Ru replacing Sc at the Σ11(113)[11̄0] symmetric tilt GB of L1_2-Al₃Sc, Sc substitutional site, 1.5 Å off the boundary plane, 1 solute/1.11 nm² by r²SCAN (remark: not checked against measurements) -> solute segregation energy, referenced to a substitutional site in bulk Al₃Sc (negative values favour segregation) -1.17 eV